| Formula | Symmetry | Functional | Result | expt. |
|---|---|---|---|---|
| AuGd2 | Pnma, No. 62 | r2SCAN | density 10.42 g/cm³; cohesive energy 4.43 eV/atom; states at Fermi level 0.66 per eV per atom | - |
| Fe2OCl4 | C2/m, No. 12 | r2SCAN | density 2.37 g/cm³; cohesive energy 3.66 eV/atom | - |
| PdMg3 | Fm-3m, No. 225 | PBE | density 4.05 g/cm³; cohesive energy 2.41 eV/atom; states at Fermi level 0.34 per eV per atom | - |
| NbLaN2I2 | I4mm, No. 107 | r²SCAN+rVV10 | density 5.57 g/cm³; energy above competing phases 126 meV/atom; cohesive energy 5.30 eV/atom | - |
| Si4BiAs5 | Cm, No. 8 | r²SCAN+rVV10 | density 4.79 g/cm³; energy above competing phases 37 meV/atom; cohesive energy 3.77 eV/atom | - |
| SnAuNa | Pnma, No. 62 | r2SCAN | density 8.04 g/cm³; energy above competing phases -47 meV/atom; cohesive energy 2.97 eV/atom; states at Fermi level 0.23 per eV per atom | - |
| VLiF3 | Cmc2_1, No. 36 | r²SCAN+U | density 3.33 g/cm³ | - |
| PbI2 | P6_3/mmc, No. 194 | r2SCAN | density 5.74 g/cm³; cohesive energy 2.46 eV/atom | PbI2 (P-3m1): density 6.2 g/cm³ (300 K), cohesive energy 139.7 kcal/mol |
| Na4Au2O | I4/mmm | r2SCAN | density 5.57 g/cm³; energy above competing phases 84 meV/atom; cohesive energy 2.69 eV/atom | - |
| Ge2MoCl7 | P3 | r²SCAN+D4 | density 2.82 g/cm³; energy above competing phases 102 meV/atom | - |
| Y2O2Se | P-3m1 | PBE | density 5.48 g/cm³; energy above competing phases -74 meV/atom; cohesive energy 6.56 eV/atom | - |
| Tc4TaTi4 | I4mm, No. 107 | r²SCAN+rVV10 | density 9.36 g/cm³; cohesive energy 6.56 eV/atom; states at Fermi level 0.904 per eV per atom | - |
| Ag3F8 | P-1, No. 2 | r2SCAN | density 4.68 g/cm³; energy above competing phases 35 meV/atom; cohesive energy 2.61 eV/atom | - |
| SrAu2Sn2 | P4/nmm | r2SCAN | density 9.48 g/cm³; energy above competing phases -31 meV/atom; cohesive energy 3.62 eV/atom; states at Fermi level 0.36 per eV per atom | - |
| SnRhDy | P-62m, No. 189 | PBE | density 10.03 g/cm³; energy above competing phases -97 meV/atom; states at Fermi level 0.67 per eV per atom | - |
| In2Po2Te | Imm2, No. 44 | r²SCAN+rVV10 | density 6.84 g/cm³; energy above competing phases 8 meV/atom; cohesive energy 2.84 eV/atom | - |
| NiNaAs | P4/nmm, No. 129 | r²SCAN+rVV10 | density 4.95 g/cm³; energy above competing phases 14 meV/atom; cohesive energy 3.45 eV/atom; states at Fermi level 0.69 per eV per atom | - |
| Ba2InO3F | P4/nmm | r2SCAN | density 6.24 g/cm³; energy above competing phases -20 meV/atom; cohesive energy 5.08 eV/atom | - |
| ZnCa2Li | Pmma, No. 51 | r2SCAN | density 2.17 g/cm³; energy above competing phases 34 meV/atom; cohesive energy 1.91 eV/atom; states at Fermi level 0.79 per eV per atom | - |
| cubic double perovskite OsCaBa2O6 | - | r2SCAN | density 6.82 g/cm³; cohesive energy 5.67 eV/atom; states at Fermi level 0.52 per eV per atom | - |
| V2FeO6 | P4_2/mnm, No. 136 | r2SCAN | density 4.78 g/cm³; energy above competing phases 59 meV/atom; cohesive energy 5.71 eV/atom | - |
| BeLu2Se4 | Fd-3m, No. 227 | r²SCAN+rVV10 | density 6.82 g/cm³; energy above competing phases 97 meV/atom; cohesive energy 5.08 eV/atom | - |
| NH4FeSe2 | C2/m, No. 12 | r²SCAN+rVV10 | density 3.50 g/cm³; energy above competing phases -91 meV/atom; cohesive energy 3.47 eV/atom | - |
| PdVF7 | Cm | r²SCAN+U | density 3.77 g/cm³ | - |
| TlPt4Rb | Cmmm, No. 65 | r2SCAN | density 13.16 g/cm³; energy above competing phases 32 meV/atom; states at Fermi level 0.36 per eV per atom | - |
| YCaNaF6 | P3, No. 143 | r2SCAN | density 4.05 g/cm³; energy above competing phases -6 meV/atom; cohesive energy 5.49 eV/atom | - |
| Ga3Cu2Ni4Mn3 | Immm, No. 71 | r2SCAN | density 8.28 g/cm³; energy above competing phases 25 meV/atom; cohesive energy 4.01 eV/atom; states at Fermi level 0.37 per eV per atom | - |
| Gd3BSb | Pm-3m, No. 221 | r2SCAN | density 7.81 g/cm³; cohesive energy 4.74 eV/atom; states at Fermi level 0.40 per eV per atom | - |
| ZnCo2Fe | Fm-3m, No. 225 | r2SCAN | density 8.71 g/cm³; cohesive energy 3.95 eV/atom; states at Fermi level 0.90 per eV per atom | - |
| MnBaSiTe4 | I-4, No. 82 | r²SCAN+rVV10 | density 4.94 g/cm³; cohesive energy 3.74 eV/atom | - |
| Ru7Hf2Sc2As6 | Fmmm, No. 69 | r2SCAN | density 10.01 g/cm³; cohesive energy 5.62 eV/atom; states at Fermi level 0.624 per eV per atom | - |
| ThAl2CdO6 | R32, No. 155 | r2SCAN | density 7.85 g/cm³; energy above competing phases 70 meV/atom; cohesive energy 6.22 eV/atom | - |